Formula	Space group	System	Method	Lowest optical phonon at the zone centre (negative if imaginary) [cm⁻¹]
omega-phase Ti	-	-1.2% axial strain in the [1-100] direction	hybrid DFT (HSE06)	116.1
InGa5P3Sb3	P3m1	-1% biaxial strain in the (11-20) plane	PET-MAD-S 1.6 (machine-learned potential)	27.15